Simulation summary

PET-OMat-S (machine-learned potential) predicts that Cd_Zn in Cr4ZnC2P [P-6m2, #187] (1 in every 4 substituted) has a substitutional energy of 0.4 eV.
r2SCAN meta-GGA predicts that a (1 0 0)-oriented surface of HfPt2Cu [I4/mmm, #139] (5.9 Å thick layer) has a work function φ of 4.6 eV.
PET-OMat-S (machine-learned potential) gives neutral V_Nb in LaNbO4 [P2/c, #13] (vs. pure elements, 24 atoms/cell) a formation enthalpy of 15.9 eV.
r2SCAN meta-GGA gives the (110) surface of Ir2AuZn3 [P4/mmm] (4.4 Å film) a work function φ of 4.8 eV.
DFT-LDA predicts that neutral V_Zr in Zr3MnAl3Si2 [P-62m, #189] (27-atom simulation cell) has a density of states within about 0.4 eV of the Fermi energy of 0.628 states/eV per atom, a degree of spin polarisation around EF of -7.34 %, a cell spin magnetic moment of 1.34 μ_B and a largest local magnetic moment (spin contribution) of 1.716 μ_B.
r2SCAN+rVV10 predicts that neutral V_O (next to 2 Co and 1 Ni) in Co3NiO8 [R-3m, #166] (24-atom simulation cell) has a cell spin magnetic moment of 6 μ_B.
PET-OMAD-S (machine-learned potential) gives Hf3Zr3GaSb2 [P-62m] (remark: without LO-TO splitting) a highest optical phonon frequency at Γ of 261 cm^-1.
DFT (PBEsol) gives a (10-10)-oriented surface of TiCu3Al2 [P6_3/mmc, #194] (3.5 Å thick layer) a density of states within about 0.2 eV of the Fermi energy of 0.804 states/eV per atom.
r2SCAN meta-GGA predicts that LiTaCoGa [F-43m, #216] has a ΔHf of -0.3 eV per atom.
rVV10 gives neutral v_Mo (site 2 of 2) in Mo3VTe8 [Imm2, #44] (24-atom simulation cell) an avg. 1NN radial relaxation around the defect (+ outward, − inward) of 0.011 Å and a largest host-atom relaxation distance of 0.056 Å.
r2SCAN meta-GGA predicts that Hf2Mn3Ga [P6_3/mmc, #194] has a density of states within about 0.4 eV of the Fermi energy of 0.826 states/eV per atom.
AM05 gives As_O in rutile SnO2 (12.5% As doping) a theoretical width of the largest electronic gap close to EF of 0.349 eV and a theoretical energy gap between occupied and unoccupied states of 0.000 eV. Measurements on undoped SnO2 (P42/mnm) find a band gap of 3.5 eV (approximate).
DFT-LDA gives a (1 1 1)-oriented surface of CrRh3 [Pm-3m, #221] (4.3 Å thick layer) (remark: doubtful) a net magnetization of 0.4 μB/atom.
DFT (PBEsol) predicts that a (1 1 0)-oriented surface of Y3RuNi2 [P4/mmm, #123] (9.4 Å thick layer) has a surface energy of 1.4 J m⁻².
DFT-LDA gives Y4GeBi2Te [P2/m, #10] a density of states within about 0.4 eV of the Fermi energy of 0.234 states/eV per atom.
HSE06 hybrid DFT gives Hf5MnRh4 [P4/mmm] a theoretical energy gap of 0.0 eV.
HSE06 hybrid DFT predicts that Al substituting for Au in TiAu4 [I4/m] (4.17% Al) (remark: doubtful: the average over energy may be far from the value at the Fermi level itself, and can even change the other way) has a density of states within about 0.4 eV of the Fermi energy of 0.484 states/eV per atom.
PBEsol+D3 predicts that the (11-20) surface of InBP2 [P3m1] (5.4 Å film) has an IP of 4.8 eV.
SCAN+rVV10 gives a (10-10)-oriented surface of Sc3Pt2 [P-3m1, #164] (11.8 Å thick layer) a work function φ of 3.9 eV.
HSE06 hybrid DFT predicts that MnPt7Si2 [I4/mmm, #139] (remark: not the ground state) has a theoretical energy gap of 0.0 eV.
r2SCAN+SOC gives a neutral La interstitial in La4BiAsSe2 [P2/m] (32-atom cell) a density of states within about 0.4 eV of the Fermi energy of 0.472 states/eV per atom.
DFT (PBEsol) predicts that Cr_Cu in stannite Cu2HgSnSe4 (1 in every 8 substituted) (remark: doubtful: the moment doesn't fit the electron count, so bands are partly filled on this k-mesh) has a cell spin magnetic moment of 4.593 μ_B and a largest local magnetic moment (spin contribution) of 3.533 μ_B.
r2SCAN-L predicts that neutral v_V in ZrTaV4 [F-43m, #216] (vs. pure elements, 24 atoms/cell) (remark: doubtful: it includes the strain energy of another functional's geometry) has a formation enthalpy of 2.2 eV.
DFT (PBEsol) predicts that Ag6Al [C2/m] has a Debye temperature derived from elastic moduli of 235.2 K.